DFT results

Ba3In2Sn2 [P42/mnm] by r2SCAN => formation energy -0.71 eV/atom
LaAcCl$_6$ [P$\bar{3}$] by r2SCAN+rVV10 => formation energy -2.91 eV/atom
Mg8Zr2As3Se7 [R3m] by LDA => formation energy -1.19 eV/atom
PdHfSe$_2$ [P$\bar{3}$m1] by r2SCAN+rVV10 => formation energy -0.99 eV/atom
NbS$_4$ [Ibam] by HSEsol => formation energy -0.80 eV/atom
KAgO2 [C2/m] by r2SCAN+rVV10 => formation energy -0.81 eV/atom
Zr$_5$CuSn$_3$ [P6$_3$/mcm] by r2SCAN => formation energy -0.59 eV/atom
TiCoP [Pnma] by r2SCAN => formation energy -1.13 eV/atom
Cs$_2$KAu$_3$Bi$_2$ [R3m] by r2SCAN+rVV10 => formation energy -0.43 eV/atom
NiF$_3$ [P321] by r2SCAN+U => formation energy -1.77 eV/atom
KCrF3 [Pm-3m] by r2SCAN => formation energy -2.86 eV/atom
Pb$_2$FeReO$_6$ [I4/mmm] by r2SCAN+U => formation energy -1.56 eV/atom
As [P2/m] by r2SCAN => formation energy 0.01 eV/atom; vs measured: As (yellow): formation enthalpy = 14.6 kJ/mol, or 0.151 eV/atom (relative to gray arsenic)
SrPbF$_4$ [P4/mmm] by r2SCAN => formation energy -3.40 eV/atom
Zr$_3$As$_2$ [Pnma] by r2SCAN => formation energy -1.20 eV/atom
Ba$_2$CuTcO$_5$ [Pmmm] by r2SCAN+rVV10 => formation energy -2.20 eV/atom
Na2O2 [Immm] by PBE => formation energy -1.05 eV/atom; vs measured: Na2O2 (P-62m): formation enthalpy = -510.9 kJ/mol (298 K)
rock-salt YbO, spin polarization neglected by PBE => formation energy -2.82 eV/atom
MgH$_2$SO$_4$F$_2$ [P2$_1$/m] by r2SCAN+rVV10 => formation energy -1.99 eV/atom
CoNi$_5$Ga [Cm] by r2SCAN => formation energy -0.11 eV/atom
Sr$_7$Ca$_5$Cd$_4$ [P4mm] by r2SCAN => formation energy -0.17 eV/atom
CsFePO$_4$ [Pnma] by r2SCAN+rVV10 => formation energy -2.20 eV/atom
Mn$_2$CoNi [P4/mmm] by PBE => formation energy 0.00 eV/atom
Heusler Co2ZrSn [Fm-3m] by PBE => formation energy -0.39 eV/atom
LiCr$_2$VO$_6$ [R3] by r2SCAN => formation energy -2.44 eV/atom
Cs$_2$HgInBr$_6$ [Fm$\bar{3}$m] by r2SCAN => formation energy -1.33 eV/atom
BeHF [Cmcm] by r2SCAN+rVV10 => formation energy -1.73 eV/atom
rhombohedral K₂NiVCl₆ [No. 148] by r2SCAN+U => formation energy -1.67 eV/atom
LiInSn [P63mc] by r2SCAN => formation energy -0.27 eV/atom
BaHfF$_6$ [Cmme] by r2SCAN => formation energy -4.18 eV/atom
Ge$_2$TeI$_2$ [R$\bar{3}$m] by r2SCAN+rVV10 => formation energy -0.18 eV/atom
Cd$_2$Mn$_3$CrO$_8$ [R$\bar{3}$] by r2SCAN => formation energy -1.92 eV/atom